First-principles data

Within r2SCAN-D4//ωB97X-D3(BJ), the gas-phase dissociative ionization e⁻ + CCl2I → CClI⁺ + Cl + 2 e⁻ (remark: not checked against measurements) is found to have a 0 K thermochemical limit for the reaction of 11.52 eV.

Within PBE0-D3(BJ)//ωB97X-D3(BJ), Cl⁺ fragment ion production via e⁻ + PtCl₃ → PtCl₂ + Cl⁺ + 2e⁻ in the gas phase (remark: not checked against measurements) is found to have a 0 K thermochemical limit for the reaction of 14.89 eV.

Within PBE0-D3(BJ)//ωB97X-D3(BJ), the loss of Cl⁻ from MoOCl on gas-phase electron attachment to leave neutral MoO (remark: not checked against measurements) is found to have a 0 K thermochemical limit for the reaction of 1.14 eV.

the gas-phase dissociative ionization e⁻ + Si(nPr)Cl2 → Si(nPr)Cl⁺ + Cl + 2 e⁻ was studied in B2GP-PLYP-D3(BJ)//ωB97X-D3(BJ) (remark: not checked against measurements), where its 0 K thermochemical limit for the reaction equals 11.51 eV.

the electron-impact fragmentation of MnH(CO)₂ gas into the cation Mn(CO)₂⁺ and the atomic anion H⁻ was studied in r2SCAN-D4//ωB97X-D3(BJ) (remark: not checked against measurements; a ground state's spin is unsure), where its 0 K thermochemical limit for the reaction equals 8.48 eV.

Within PBE0-D3(BJ)//ωB97X-D3(BJ), the gas-phase ion-pair formation e⁻ + IrMe(CO)4 → IrMe(CO)3⁻ + CO⁺ + e⁻ (remark: not checked against measurements) is found to have a 0 K thermochemical limit for the reaction of 13.65 eV.

Within PBE0-D3(BJ)//ωB97X-D3(BJ), the electron-impact fragmentation of SnH₃I gas into the cation SnH₂I⁺ and the atomic anion H⁻ (remark: not checked against measurements) is found to have a 0 K thermochemical limit for the reaction of 9.94 eV.

Within B2GP-PLYP-D3(BJ)//ωB97X-D3(BJ), the gas-phase ion-pair formation e⁻ + SnH3(OMe) → SnH2(OMe)⁺ + H⁻ + e⁻ (remark: not checked against measurements) is found to have a 0 K thermochemical limit for the reaction of 9.80 eV.

Within B2GP-PLYP-D3(BJ)//ωB97X-D3(BJ), the gas-phase dissociative ionization e⁻ + WCl5(NCO) → WCl5⁺ + NCO + 2 e⁻ (remark: not checked against measurements) is found to have a 0 K thermochemical limit for the reaction of 11.39 eV.

the gas-phase ion-pair formation e⁻ + BCl(NH2)2 → B(NH2)2⁺ + Cl⁻ + e⁻ was studied in CCSD(T)//ωB97X-D3(BJ) (remark: not checked against measurements), where its 0 K thermochemical limit for the reaction equals 7.59 eV.

the gas-phase dissociative ionization e⁻ + InMe(NHtBu) → InMe⁺ + NHtBu + 2 e⁻ was studied in ωB97M-V//ωB97X-D3(BJ) (remark: not checked against measurements), where its 0 K thermochemical limit for the reaction equals 8.78 eV.

Within B2GP-PLYP-D3(BJ)//ωB97X-D3(BJ), the loss of H⁻ from H₃PO₃ on gas-phase electron attachment to leave neutral HOPHO₂ (parent molecule: phosphonic acid) (remark: not checked against measurements) is found to have a 0 K thermochemical limit for the reaction of 4.33 eV.

Within CCSD(T)//ωB97X-D3(BJ), the gas-phase reaction e + TiH₂Cl → TiH₂⁺ + Cl + 2e with rearrangement of the fragment ion (remark: not checked against measurements) is found to have a 0 K thermochemical limit for the reaction of 11.95 eV.

the gas-phase dissociative ionization e⁻ + Mg(NMe2) → Mg + NMe2⁺ + 2 e⁻ was studied in ωB97M-V//ωB97X-D3(BJ) (remark: not checked against measurements; unsure, as CCSD(T) disagrees; a ground state's spin is unsure; the ion is taken intact, though it has a lower isomer), where its 0 K thermochemical limit for the reaction equals 9.85 eV.

Within PBE0-D3(BJ)//ωB97X-D3(BJ), the gas-phase dissociative electron attachment e⁻ + ZrCpF3 → ZrF3 + Cp⁻ (remark: not checked against measurements) is found to have a 0 K thermochemical limit for the reaction of 2.36 eV.

Within CCSD(T)//ωB97X-D3(BJ), the gas-phase dissociative ionization e⁻ + SbMe2(SMe) → SbMe2 + SMe⁺ + 2 e⁻ (remark: not checked against measurements) is found to have a 0 K thermochemical limit for the reaction of 11.76 eV.